HSE03 gives Sn4ScZrY2 (Cm) a volume of 25.3 Å³ per atom.